First-principles data

crystal, space group, theory, result
ZrVCu2Si4, P4mm, PET-OMat-S (machine-learned potential), E_f -0.4 eV per atom
Lu2Pt2In, P4/mbm, DFT (r2SCAN), incompressibility 116 GPa